At the ωB97M-V//ωB97X-D3(BJ) level, the reaction of RhCl₃ with SiH₄ to form Rh(SiH₃)Cl₂ and HCl in the gas phase (remark: not checked against measurements; a ground state's spin is unsure) shows an enthalpy change of the reaction at 298 K of -96.9 kJ/mol, a ΔG of reaction at 100 °C and 1 bar of -105.2 kJ/mol, a ΔG of reaction at 200 °C and 1 bar of -107.5 kJ/mol, a ΔG of reaction at 300 °C and 1 bar of -109.9 kJ/mol and a ΔG of reaction at 400 °C and 1 bar of -112.4 kJ/mol.